First-principles data

monoclinic Rb₂KTlI₄ (P2/m) by r²SCAN+rVV10 -> valence-band separation Ev1 − Ev2 0.47 eV
monoclinic CaHgSiO₄·H₂O (Cc) by DFT-r2SCAN -> valence-band separation Ev1 − Ev2 0.09 eV